Computed values

| Crystal | Space group | Theory | C44 [GPa] | ν_H | Longitudinal sound velocity v_l (polycrystalline) [km s⁻¹] | Shear sound speed (polycrystalline) [km s⁻¹] | Debye temperature derived from elastic moduli [K] |
|---|---|---|---|---|---|---|---|
| Co8Sn | I4/mmm | PET-OMat-S (machine-learned potential) | 104.0 | 0.294 | 5.367 | 2.897 | 422.4 |